Calculated properties

crystal	system	functional	remark	result
gas-phase reaction Hf(N(CH3)2)3Cp + Si(NH2)4 → Hf(NHSi(NH2)3)(N(CH3)2)2Cp + HN(CH3)2	second reactant: a molecular model of an amino group; surface modeled: silicon nitride	transition-state theory with Eckart tunneling on PW6B95-D3(BJ)//ωB97X-D3(BJ)	not checked against measurements; another of the model's groups binds in the highest saddle, which may lie too low; overstated, as the saddle lies below the reactants	log10 of the rate constant in cm³ molecule⁻¹ s⁻¹ (100 °C, high-pressure limit) -17.2; log10 of the rate constant in cm³ molecule⁻¹ s⁻¹ (200 °C, high-pressure limit) -17.2; log10 of the rate constant in cm³ molecule⁻¹ s⁻¹ (300 °C, high-pressure limit) -17.1; log10 of the rate constant in cm³ molecule⁻¹ s⁻¹ (400 °C, high-pressure limit) -17.1
interstitial O in amorphous InGaZnO4	at a site where it rests at charge 0 as a peroxide ion, with O bonded to Ga at 1.88 Å, Zn at 2.07 Å, and O bonded to Zn at 2.00 Å, Zn at 2.22 Å	HSE06 (relaxed in HSE06)	a learned potential made the glass; not checked against measurements, and a related check on crystals missed; one site in one model; includes a lasting rearrangement of the glass	effective correlation energy U -0.90 eV
H₃PO₄-mediated Ga–P bond scission in the GaP model cluster GaCl₂(H₂O)-PH₂ in water	3 further explicit waters, etchant at 1 mol/L, a path on which the metal first binds the new group	r2SCAN-D4/SMD//B3LYP-D4	this method missed its lab check; includes the metal's uptake of water; the metal may hold too few waters	Gibbs energy of the product complex relative to the separated reactants (25 °C) -21.2 kJ/mol
Si (silicon)	substitutional As impurity complexed with a Si interstitial, in its lowest form at each charge	HSE	the pair may not be bound; a charge isn't stable at this strain	change in formation energy at +2% biaxial strain in the (001) plane in the most favourable orientation (charge +3, Fermi level at the valence band top) 239 meV